Formula & Symmetry & System & Functional & DOS near E$_{F}$ (about ±0.4 eV) [states/eV per atom] \\
\hline
L12 NbRu$_{3}$ & Pm$\bar{3}$m, No. 221 & Li$_{\mathrm{Ru}}$ center, substituted fraction x = 1/24 & PBEsol & 1.045 \\
Hf$_{2}$ScRh$_{2}$In$_{3}$ & Ama2, No. 40 & - & r2SCAN & 0.501 \\